Compound & Symmetry & Case & Theory & Remark & Net spin moment of the cell [μB] & Largest spin moment on one atom [μB] \\
\hline
trigonal In$_3$Ga$_3$As$_2$Sb$_4$ & P3m1 & Cd$_\text{In}$ defect (site 1 of 3), on 1 of 9 sublattice sites & HSE06 & doubtful & 0.500 & 0.077 \\